compound  space group  case  functional  remark  result
TlAlMo2O8  P-3m1  neutral Tl interstitial, 36-atom cell  DFT (r2SCAN)  -  calculated widest gap near the Fermi level 3.521 eV; calculated gap between filled and empty levels 0.000 eV
tetragonal La-Ni-Rh-Sn compound LaNiRhSn2  #129  neutral Rh-on-Ni antisite (Rh(Ni)), periodic cell with 30 atoms  DFT (r2SCAN)  -  mean outward shift of the defect site's first shell of neighbours 0.061 Å; largest shift of a host atom 0.086 Å
tetragonal YC2  I4/mmm  Na substituting for Y, 1 in 8  hybrid DFT (HSE06)  -  density of states within about 0.4 eV of the Fermi level 0.205 states/eV per atom
LiSr2SiO4F  P21/m  Zn substituting for Li, 1 in 4  DFT (r2SCAN)  -  net spin moment of the cell 1 μB; largest spin moment on one atom 0.148 μB
orthorhombic Ca2CdSbBi  #36  (100) surface, 9.3 Å thick layer  DFT (r2SCAN)  -  calculated band gap 0.69 eV
tetragonal Sc-Au-Ga compound Sc4AuGa3  #123  Li-on-Au substitution (Li(Au)), 1 out of 4  DFT (r2SCAN)  -  substitution energy 1.20 eV
monoclinic CaPS3  #12  -  r2SCAN+D3(BJ)  -  formation energy -1.26 eV per atom
Li6TaNb4VCo6Al6  P1  -  PET-OMat-S (machine-learned potential)  -  shear modulus (Hill average) 64.12 GPa; Young's modulus (Hill average) 163.4 GPa; highest zone-centre vibration of the computed cell 526.8 cm⁻¹; energy of mixing from Li3TaNb2Co3Al3 and Li3Nb2VCo3Al3 in the Cc structure 0.800 meV/atom; Poisson's ratio (Hill average) 0.274; longitudinal speed of sound in a polycrystal 5.867 km/s
Ir4Rh3  I4/mmm  -  MACE-MPA-0 (machine-learned potential)  -  bulk modulus 370 GPa
orthorhombic Hf-Zr-Co compound HfZr2Co  #36  -  DFT (r2SCAN)  -  density 8.902 g/cm³; mean distance to the nearest neighbour 2.569 Å; lattice constant a 3.253 Å; lattice constant b 10.86 Å; lattice constant c 8.872 Å; mean distance from Zr to its 2 nearest neighbours 2.601 Å
monoclinic ScInGaAlAs4  #6  -  hybrid DFT (HSE06)  -  calculated band gap 1.36 eV
PtSSe  -  Sb-on-Se substitution (Sb(Se)) (site 2 of 3) in a sheet, 1 out of 9  DFT (r2SCAN)  -  substitution energy 1.10 eV
orthorhombic potassium nickel selenide K2Ni3Se4  #70  -  DFT (PBEsol)  -  calculated band gap 0.31 eV
monoclinic MgCdSSe  #6  -  mBEEF  -  mean electron effective mass 0.23 electron masses
VZnGa2  -  (100) film, about 9 Å thick, with Ti for the outermost V  DFT (PBEsol)  -  mean distance to the nearest neighbour 2.590 Å; height between the outermost atoms 7.521 Å; distance from a replaced site to the nearest atom of the rest of the film 2.620 Å
monoclinic cesium scandium copper telluride CsSc3Cu2Te6  #12  neutral Te vacancy defect (Vac(Te)) (next to 4 Sc), 36-atom cell, chemical potentials of the pure elements  DFT (PBEsol)  doubtful  formation energy 3.19 eV
tetragonal Ti-W-Ni compound Ti3WNi2  #123  (110) surface, 8.7 Å thick layer  SOGGA  -  work function 4.34 eV
stannite-type Cu2HgSiTe4  -  Nb-on-Hg substitution (Nb(Hg)), 1 out of 5  DFT (PBEsol)  doubtful: a missing or small moment may come from starting with too little spin, or none  net spin moment of the cell 0.500 μB; largest spin moment on one atom 0.384 μB
rhombohedral iron thallium oxide FeTlO3  #148  -  hybrid DFT (HSE06)  not the ground state; doubtful: it includes the strain energy of another functional's geometry  formation energy -0.81 eV per atom
Co4PdNi  P3m1  -  DFT (PBEsol)  -  net magnetic moment 1.26 μB per atom
indium orthovanadate-I  -  Ag-on-In substitution (Ag(In)) (site 2 of 2), 1 out of 4  HLE17  -  net spin moment of the cell 1.996 μB; largest spin moment on one atom 0.587 μB
rhombohedral Y2TeSe  #160  -  r2SCAN+D3(BJ)+SOC  doubtful  density of states within about 0.4 eV of the Fermi level 0.339 states/eV per atom
tetragonal Ag6SnSO8  #141  -  DFT (r2SCAN)  -  density 6.606 g/cm³; mean distance to the nearest neighbour 1.916 Å; lattice constant a 7.079 Å; lattice constant c 18.58 Å; mean distance from Sn to its 4 nearest neighbours 1.964 Å
orthorhombic Ta-Pt compound TaPt2  #63  -  r2SCAN+rVV10  -  formation energy -0.81 eV per atom
orthorhombic silver indium disulfide  -  (100) surface, 10.5 Å thick layer  DFT (PBEsol)  -  surface energy 0.40 J/m²
A15 Mo3Pt  -  Pb-on-Pt substitution (Pb(Pt)), 1 out of 8  hybrid DFT (HSE06)  -  density of states within about 0.4 eV of the Fermi level 0.752 states/eV per atom
rhombohedral Zr-W-Mo compound Zr2WMo3  #166  -  rSCAN  -  density of states within about 0.4 eV of the Fermi level 0.545 states/eV per atom
MgCd2Zn4O7  Cm  -  DFT (r2SCAN)  -  lattice constant a 10.32 Å; lattice constant b 3.083 Å; lattice constant c 9.423 Å
tetragonal Zr-Ti-In compound ZrTi2In5  #139  -  DFT (PBEsol)  without LO-TO splitting  highest zone-center phonon frequency 256 cm⁻¹
tetragonal BeAg2SiTe4  #82  -  HLE17  -  onset of strong absorption (10 per μm) 1.994 eV; reflectance at 589 nm 34.45 %; refractive index at 589 nm 3.596; extinction coefficient at 589 nm 0.904; refractive index at 193 nm 1.798; extinction coefficient at 193 nm 2.063
TiSn3S2Se6  Cm  sheet, 1 layer  r2SCAN+D3(BJ)  -  electron affinity 5.88 eV
AuAg4Zn4  I4/mmm  (110) surface, 6.2 Å film  DFT (r2SCAN)  doubtful  work function 4.32 eV